DFT results

| crystal | functional | remark | thermodynamic threshold (T = 0 K) [eV] |
|---|---|---|---|
| Br-atom loss on electron ionization of gaseous RuBr₂ (products: RuBr⁺ + Br + 2 e⁻) | B2GP-PLYP-D3(BJ)//ωB97X-D3(BJ) | not checked against measurements | 11.39 |